{"compound": "uncovered (0001) face of cobalt", "system": "Cl atom (in Cl2Si; bonded to Si; one of 2 alike) of reacted SiH2Cl2 (split into Cl2Si (on Co) and 2 × H (on Co)), adsorbed at a surface density of 1.19 × 10¹⁴ per cm²", "method": "RPBE ΔSCF on r2SCAN+rVV10 geometries", "remark": "its lab check passed, but had no case like this; other products may be lower", "binding energy of the Cl 2p3/2 photoemission line (zero at the Fermi level, calibrated using one measured line) [eV]": 199.02}
{"compound": "clean TiN(100) surface", "system": "Cl atom (bonded to Ti of the surface; one of 2 alike) of the adsorbed product of the step HfCl3* → HfCl2* + Cl* (earlier: HfCl4 dissociates at its bond to Cl), adsorbed at a surface density of 0.86 × 10¹⁴ per cm²", "method": "r2SCAN ΔSCF on r2SCAN+rVV10 geometries", "remark": "its lab check passed, but had no case like this; the product may have lower forms", "binding energy of the Cl 2p3/2 photoemission line (zero at the Fermi level, calibrated using one measured line) [eV]": 197.94}
{"compound": "uncovered (111) face of rhodium", "system": "Cl atom (in ClIn; bonded to In) of reacted InCl3 (split into ClIn (on Rh) and 2 × Cl (on Rh)), adsorbed at a surface density of 1.01 × 10¹⁴ per cm²", "method": "RPBE ΔSCF on r2SCAN+rVV10 geometries", "remark": "its lab check passed, but had no case like this; other products may be lower; a charge-transfer final state, so the main line may lie higher", "binding energy of the Cl 2p3/2 photoemission line (zero at the Fermi level, calibrated using one measured line) [eV]": 198.05}
{"compound": "clean RuAl(110) surface", "system": "Cl atom (bonded to Si, and to Ru of the surface; one of 2 alike) of intact adsorbed SiCl4, adsorbed at a surface density of 1.00 × 10¹⁴ per cm²", "method": "PBEsol ΔSCF on r2SCAN+rVV10 geometries", "remark": "its lab check passed, but had no case like this; at best metastable, as a reacted form is lower", "binding energy of the Cl 2p3/2 photoemission line (zero at the Fermi level, calibrated using one measured line) [eV]": 200.60}
{"compound": "bare, unpassivated NiSi(010) (space group No. 62, Pnma setting, b shortest)", "system": "Cl atom (bonded to W, and to Si of the surface; one of 2 alike) of intact adsorbed WOCl4, adsorbed at a surface density of 0.89 × 10¹⁴ per cm²", "method": "RPBE ΔSCF on r2SCAN+rVV10 geometries", "remark": "its lab check passed, but had no case like this; the thin slab distorts; the surface is metastable, as it has a lower form; at best metastable, as a reacted form is lower", "binding energy of the Cl 2p3/2 photoemission line (zero at the Fermi level, calibrated using one measured line) [eV]": 199.16}
{"compound": "hydroxylated monoclinic HfO2(-111), with 2.3 terminal OH and 2.3 bridging OH per nm²", "system": "Cl atom (in Cl3Hf; bonded to Hf) of reacted HfCl4 (split into Cl3Hf (on Hf and O) and Cl (on Hf)), coverage 0.76 per nm²", "method": "r2SCAN ΔSCF on r2SCAN+rVV10 geometries", "remark": "its lab check passed, but had no case like this; other products may be lower", "binding energy Eb of the chlorine 2p3/2 level with respect to the vacuum level of the surface without adsorbates (calibrated to one measured line) [eV]": 203.38}
{"compound": "pristine (101) facet of anatase TiO2", "system": "Cl atom (in Cl2Hf; bonded to Hf, and to Ti of the surface) of the adsorbed product of the step HfCl3* → HfCl2* + Cl* (earlier: HfCl4 dissociates at its bond to Cl), adsorbed at a surface density of 0.86 × 10¹⁴ per cm²", "method": "HSE06 ΔSCF on r2SCAN+rVV10 geometries", "remark": "its lab check passed, but had no case like this; the product may have lower forms", "binding energy Eb of the chlorine 2p3/2 level with respect to the vacuum level of the surface without adsorbates (calibrated to one measured line) [eV]": 204.31}
{"compound": "Mo(110), with half a layer of O in threefold hollows (2×1)", "system": "Cl atom (bonded to Hf, and to Mo of the surface) of intact adsorbed HfCl4, coverage 0.89 per nm²", "method": "r2SCAN ΔSCF on r2SCAN+rVV10 geometries", "remark": "its lab check passed, but had no case like this; at best metastable, as a reacted form is lower", "binding energy of the Cl 2p3/2 photoemission line (zero at the Fermi level, calibrated using one measured line) [eV]": 198.97}